Compound	Symmetry	Method	Result
AlZnRhIr	F-43m	r2SCAN+rVV10+SOC	density of electronic states g(E) within roughly 0.2 eV on either side of the Fermi level 0.242 states/eV per atom; average v<sub>F</sub> 9.148 10⁵ m/s
PdSbAs	Pmn2<sub>1</sub>	LDA	density of electronic states g(E) within roughly 0.2 eV on either side of the Fermi level 0.396 states/eV per atom